Calculated properties

At the DFT-HSE06 level, La on Hf's site next to W on Hf's site in monoclinic HfO2 in P21/c (charge +2, spin 1/2, about C1 symmetry, nucleus: O with 2 Hf at 2.04 to 2.08 Å, 1 O at 2.09 Å and 1 La at 2.36 Å, 2.09 Å from the atom with the most spin) shows an isotropic part of the ¹⁷O hyperfine tensor of -59.5 MHz, a uniaxial hyperfine constant b of the oxygen-17 nucleus (A∥ = a + 2b) of -73.9 MHz, a ¹⁷O quadrupole coupling constant of -7.11 MHz, a ηQ of 0.34, a spin density integrated over the atom's Voronoi cell of 0.442 electrons and a site-projected net spin of s character (PAW sphere) of 0.010 electrons.
According to DFT-HSE06, a Zr–Hf defect pair (Zr_Al–Hf_Al) in α-aluminium oxide (charge -1, spin 1/2, about C1 symmetry, nucleus: O with 3 Al at 1.83 to 2.12 Å and 1 Hf at 2.12 Å, 3.29 Å from the atom with the most spin) has an isotropic part of the ¹⁷O hyperfine tensor of -5.27 MHz, a uniaxial hyperfine constant b of the oxygen-17 nucleus (A∥ = a + 2b) of -4.03 MHz, a ¹⁷O quadrupole coupling constant of 2.72 MHz, a ηQ of 0.57, a spin density integrated over the atom's Voronoi cell of 0.048 electrons and a site-projected net spin of s character (PAW sphere) of 0.001 electrons.
At the PBEsol on HSE06 geometries level, a Si–La defect pair (Si_Zr–La_Zr) in baddeleyite (zirconium oxide) (charge 0, spin 1/2, about C1 symmetry, nucleus: O with 1 Si at 1.69 Å, 1 Zr at 2.20 Å and 1 La at 2.55 Å, 2.13 Å from the atom with the most spin) (remark: a lower, rearranged state exists) shows an isotropic part of the ¹⁷O hyperfine tensor of -61.4 MHz, a uniaxial hyperfine constant b of the oxygen-17 nucleus (A∥ = a + 2b) of -44.5 MHz, a ¹⁷O quadrupole coupling constant of 5.06 MHz and a spin density integrated over the atom's Voronoi cell of 0.279 electrons.
According to PBEsol on HSE06 geometries, C on O's site next to Ga on Hf's site in HfZrO4 in Pc (polar orthorhombic phase, Hf and Zr in alternate (001) planes, charge 0, spin 1/2, on the O site with 2 Hf and 1 Zr at a mean 2.11 Å, about C1 symmetry, nucleus: O with 1 C at 1.44 Å, 1 Hf at 2.11 Å and 2 Zr at 2.24 to 2.83 Å, 1.44 Å from the atom with the most spin) (remark: this charge is never the stable one) has an isotropic part of the ¹⁷O hyperfine tensor of -0.79 MHz, a uniaxial hyperfine constant b of the oxygen-17 nucleus (A∥ = a + 2b) of -12.4 MHz, a ¹⁷O quadrupole coupling constant of -6.90 MHz and a spin density integrated over the atom's Voronoi cell of 0.077 electrons.